First-principles data

* Ag-Au-Bi compound AgAuBi [#129]: r2SCAN colour CIELAB (L*) 88, colour CIELAB (a*) 1, colour CIELAB (b*) 1, colour CIELAB (C*) 2